Within r2SCAN meta-GGA, TmCd2 (P6/mmm) is found to have a Tm 5d partial density of states at the Fermi level per eV per Tm atom of 1.26 and a Cd 4d partial density of states at the Fermi level per eV per Cd atom of 0.016.

Within r2SCAN meta-GGA, the calcium cobalt silicide Ca$_2$CoSi$_2$ (#12) is found to have a Ca 3d partial density of states at the Fermi level per eV per Ca atom of 0.29, a Co 3d partial density of states at the Fermi level per eV per Co atom of 0.79 and a Si 3p partial density of states at the Fermi level per eV per Si atom of 0.31.